β-Si3N4 (P63/m), Fe on Si's site, net spin 4 μB at charge 0 and 5 μB at charge -1 by HSE06 (remark: the spin is unsure; may be a broken-symmetry spin state) -> mass-weighted displacement ΔQ between the charge states (0/-1) 0.95 amu^½ Å, largest displacement of an atom between the charge states (0/-1) 0.09 Å
H atom elimination from CF3CHFCHF2 upon gas-phase electron capture to leave the CHF2CFCF3⁻ anion, parent molecule: 1,1,1,2,3,3-hexafluoropropane by ωB97M-V//ωB97X-D3(BJ) (remark: not checked against measurements) -> thermochemical threshold energy at 0 K 1.93 eV
amorphous SiO2 surface bearing 4.1 OH groups per nm², reaction O-H* + SiH2I2 → O-SiH2I* + HI, 1.45 nm² cell by r2SCAN+rVV10 (remark: not checked against measurements; one patch of a glass that a learned potential made; the slab has a lower form) -> reaction energy (from the separated reactants to the adsorbed products) -0.64 eV, reaction energy (from the separated reactants to the separated products) -0.38 eV, desorption energy of the gaseous product 0.25 eV
Si(NH2)3-NHSi(OH)3 + H2O reaction in aqueous solution (Si–N cleavage, silicon nitride cluster model), 3 further explicit waters, in pure water, associative path by ωB97M-V/SMD//B3LYP-D4 (remark: this method missed its lab check) -> Gibbs energy of the fourth intermediate relative to the separated reactants (adduct, 25 °C) 10.9 kJ/mol, Gibbs energy of the fifth transition state relative to the separated reactants (Si-N breaks, 25 °C) 30.8 kJ/mol, Gibbs energy of the product complex relative to the separated reactants (25 °C) -66.7 kJ/mol
the reaction AlH(acac)* → Al(acac)* + H* on Mo(110), acac: acetylacetonate by rev-vdW-DF2 (remark: this method missed its lab check; no saddle, as the path falls straight to the products) -> energy of the proposed path's top above the adsorbed reactant 0.12 eV
the aqueous cleavage of the Si-N bond of Si(NH2)3-NH2 (a cluster model of silicon nitride) by NH2O⁻, 3 further explicit waters, etchant at 1 mol/L, associative path by ωB97M-V/C-PCM//B3LYP-D4 (remark: this method missed its lab check; ωB97M-V's Si-N barriers are far below those from measured etch rates) -> Gibbs energy barrier at 25 °C (largest rise from the reactants or any minimum reached first) 54.2 kJ/mol, log10 of the Eyring rate per bond in s⁻¹ (25 °C, 1 mol/L of etchant) 3.3
Si(111) with every top Si atom bearing a single H, etch step (*Si)3SiH + Br2(g) → (*Si)2SiHBr + *SiBr (Br2 breaking the Si-Si back bond), 1.15 nm² cell by rev-vdW-DF2//r2SCAN+rVV10 (remark: r2SCAN+rVV10 missed its lab check on barriers; a lower path may exist) -> activation barrier (from the adsorbed state) 0.85 eV, transition-state energy (relative to the separated reactants) 0.53 eV, overall barrier (largest rise from any state to a later one) 0.85 eV
Ge dangling bond backed by two Si and one Ge near the interface of SiO2 on relaxed Si0.75Ge0.25(001), 1.4 Å into the Si0.75Ge0.25 from interface 1 by HSE06 (remark: one site in one model) -> net spin moment (charge state 0) 1 μB, length of the Ge atom's shortest bond, to Si (charge state 0) 2.353 Å, intrinsic atomic orbital (IAO) charge of the Ge atom (charge state 0) -0.04 e, largest Hirshfeld spin of one atom, on Ge (charge state 0) 0.52 μB
substitutional Zn on the Sn site in freestanding 1T-SnSe2 monolayer by dielectric-dependent range-separated hybrid r2SCAN (remark: a charge is only barely stable) -> highest stable charge 2 e, lowest stable charge -2 e
bare Cu(110), reaction BuSH → SBu* + H* (by S-H scission; BuSH = butanethiol), 1.08 nm² cell by r2SCAN+rVV10 -> Bader charge of the reacting Cu atom at the transition state 0.12 e, Bader charge of the reacting S atom at the transition state -0.23 e, Bader charge of the reacting H atom at the transition state -0.03 e
gaseous Ir(CO)(CNMe), name: carbonyl(methyl isocyanide)iridium by B2GP-PLYP-D3(BJ)//ωB97X-D3(BJ) (remark: not checked against measurements; a ground state's spin is unsure; the ion may have a lower form) -> adiabatic ionization energy 7.54 eV
amorphous multicomponent oxide with In, Ga and Zn cations in a mole ratio of 1:1:2, Zn atom (bonded to 4 O; 3.83 Å from the defect) at an O vacancy holding two H (charge 0; as two H on metals; the missing O was bonded to 1 In, 1 Ga and 2 Zn; nearest metals In at 1.9 Å, Zn at 2.4 Å, Zn at 2.4 Å, Ga at 2.7 Å and Zn at 3.4 Å) by r²SCAN (remark: not checked against measurements; a learned potential made the glass; includes a lasting rearrangement of the glass; with the core hole its sign may differ) -> initial-state Zn 1s binding-energy shift (relative to its element's mean in the defect-free film) -0.16 eV, initial-state Zn 1s binding-energy shift (relative to the same atom without the defect) 0.17 eV
cubic Sc2O3 (Ia-3), interstitial As by r²SCAN -> Bader charge of the As atom (defect charge +5) 2.71 e, Bader charge of the As atom (defect charge +3) 1.83 e, Bader charge of the As atom (defect charge +1) 0.63 e
amorphous In-Ga-Zn oxide (In:Ga:Zn = 3:1:2), metal with a share of the trapped electrons at interstitial H (charge -1; with two electrons trapped on metals) by r2SCAN ΔSCF (remark: not checked against measurements; a learned potential made the glass; without the cell's charged background, about 0.2 eV higher per unit of positive charge; most sites may ionize in a larger cell; some sites aren't minima in HSE06; some sites include a lasting rearrangement of the glass; most sites are probably less stable than at charge +1) -> core-level In 3d binding-energy shift (relative to its element's mean in the defect-free film, mean over 28 sites where that is In) -0.42 eV, core-level In 3d binding-energy shift (relative to its element's mean in the defect-free film, lowest of 28 sites where that is In) -1.15 eV, core-level In 3d binding-energy shift (relative to its element's mean in the defect-free film, highest of 28 sites where that is In) 0.01 eV, core-level In 3d binding-energy shift (relative to its element's mean in the defect-free film, mean over the 10 sites where it's bonded to 3 O) -0.46 eV, core-level In 3d binding-energy shift (relative to its element's mean in the defect-free film, mean over the 12 sites where it's bonded to 4 O) -0.38 eV, core-level In 3d binding-energy shift (relative to its element's mean in the defect-free film, mean over the 6 sites where it's bonded to 5 O) -0.44 eV
T-phase (P42/nmc) HfO2 (101) film with 5 layers of metal ions and vacuum on both sides, indexed on a 3.6 × 3.6 × 5.2 Å cell, with 2 H2O taken up on each face per 45 Å² cell by r2SCAN+rVV10 (remark: not checked against measurements; it may have no barrier to the lower form; only metastable) -> mean bond length of OH bound to 2 cations (at the surface) 2.12 Å, mean Bader charge of OH bound to 2 cations (at the surface) -0.68 e
melt-quenched amorphous InGaZnO4 (quench rate 3 K/ps), In atom (bonded to 5 O; to 6 O without the defect; 2.24 Å from the defect) at an O vacancy (charge +2; the missing O was bonded to 1 In, 2 Ga and 1 Zn; nearest metals In at 2.2 Å, Zn at 2.4 Å, Ga at 2.5 Å, Ga at 2.8 Å and In at 3.1 Å) by HSE06 on r2SCAN geometries (remark: such values missed their lab check, which had only other elements; a learned potential made the glass) -> quadrupole coupling C_Q of ¹¹⁵In -208 MHz